Calculated properties

[ωB97X-D3(BJ)] reactant complex (RC) for the ligand-exchange reaction WH2Cl3 + BH3 → WH3Cl2 + BH2Cl in the gas phase, doublet: B-Cl bond distance (bond that forms during the reaction) = 3.57 Å, B-Cl MBO (bond formed on reaction) = 0.00
[ωB97X-D3(BJ)] the reactant complex of the gas-phase insertion BCl3 + SiHCl → BCl2SiHCl2, singlet: r(B–Cl) of the scissile bond = 1.95 Å, Mayer bond order of the reaction's scissile B–Cl bond = 0.78, B-Si bond distance (bond that forms during the reaction) = 2.52 Å, B-Si MBO (bond formed on reaction) = 0.17, Si-Cl bond distance (bond that forms during the reaction) = 2.29 Å, Si-Cl MBO (bond formed on reaction) = 0.69